| Compound | Space group | Case | Method | Remark | Result |
|---|---|---|---|---|---|
| tetragonal S2TeZn3 | I-4m2 | -4.5% biaxial strain in the (001) plane, other dimensions held | r2SCAN | without LO-TO splitting | top zone-centre optical mode 346 cm^-1 |
| CrO2 | P42nm | - | PBE | not the ground state | average DOS within approximately ±0.4 eV of the Fermi level 0.525 states/eV per atom; maximum local spin moment 1.844 μB |